First-principles data

With r2SCAN, we obtain for Cu6F8Sr (space group #148) (+0.75% biaxial strain in the (0001) plane) (remark: doubtful) a mh* (harmonic average over directions) of 5.374 mₑ.

Calculations on LiO6OsSc2 (space group #14) with HSE06 yield a largest single-site spin moment (m_max) of 2.202 μB.

With r2SCAN, we obtain for LaNiSb2 (space group P4/nmm) an a of 4.419 Å, a c of 10.10 Å, a density of 7.426 g/cm^3 and an average nearest-neighbor distance ⟨dNN⟩ of 2.873 Å.

With HSE12, we obtain for GePtTi (space group #129) a calculated band gap of 0.00 eV.